Task: estimate the HSE06 result for H on O's site in MgAl2O4 spinel (Fd-3m) (remark: this charge state isn't settled).
Answer: d_NN(H–Mg) at q = +1 1.93 Å, magnitude of the H displacement from its lattice site for defect charge +1 0.07 Å, d_NN(H–Al) at q = -1 1.75 Å and magnitude of the H displacement from its lattice site for defect charge -1 1.35 Å